formula  space group  case  theory  remark  result  measured
CuSnAgIn  Pmm2  -  DFT (r2SCAN)  doubtful  R at 589 nm 80.61 %; RI at 589 nm 1.608  -
triclinic ZnCu₂GeTe₃Se  P1  ordered, space group P1, 42% unlike pairs  DFT (r2SCAN)  -  crystallographic density Dx 5.845 g/cm^3; ⟨dNN⟩ 2.491 Å; lattice constant a 7.213 Å; b 7.233 Å; lattice parameter c 8.378 Å  -
monoclinic GeO₂  C2/m  -  GW (G0W0@r2SCAN)  -  computed lowest direct band-gap energy E_dir 4.828 eV  GeO2 (rutile, P42/mnm): band gap = 4.6 eV
trigonal PtAgRbF₆  P312  -  DFT (r2SCAN)  doubtful  me* 5.28 mₑ  -